Simulation summary

| Compound | Theory | Electron chemical potential at 300 K [eV] |
|---|---|---|
| Zn-doped GaN (10^15 cm⁻³) grown at 980 °C with an anion share of 1 | r²SCAN | 0.303 |